Calculated properties

- 4-atom Nb cluster on bare CoSi2(111), ending in a Si-Co-Si trilayer: r2SCAN+rVV10 (remark: this method missed its lab check; reactions weren't searched for, so a lower one may exist) energy of the configuration with broken surface bonds relative to the lowest-energy intact one -0.80 eV